First-principles data

Formula, Case, Theory, Remark, Result
single layer of In2S3 adopting an α-In2Se3-type lattice, "at +1% biaxial strain, relaxed from a polar start, fourfold metal below and sixfold above", DFT-r2SCAN, not checked against measurements, calculated band gap 1.57 eV
rutile TiO2 with 2 Sc for Ti and 2 Ta for Ti in 8 formula units, "lowest arrangement found, stress-free, space group Imma", r2SCAN+rVV10, not checked against measurements, calculated band gap 2.57 eV
"ZrO2:Ca (Pca2₁, 3.12% cation-site substitution, 1.56% of O sites vacant for charge balance)", "(111) film at +1% biaxial strain, one quasi-random Zr31CaO63 cell, uniform polarization reversal with the polar and spacer layers swapping roles", HSE06 on r2SCAN+rVV10 geometries, -, calculated band gap (at the transition state) 5.31 eV
180° domain wall on the (31-40) plane in wurtzite SiC, "an IDB* with a kink every 3½ cells, whose step moves those kinks, at +2% biaxial strain across the polar axis", HSE06 on r2SCAN+rVV10 geometries, not checked against measurements; small changes of the gap are unreliable, "calculated band gap (of a single domain, on the supercell's k-mesh) 3.38 eV; calculated band gap (with the walls, on the supercell's k-mesh) 3.30 eV; valence band edge relative to a single domain's 0.11 eV; conduction band edge relative to a single domain's 0.02 eV"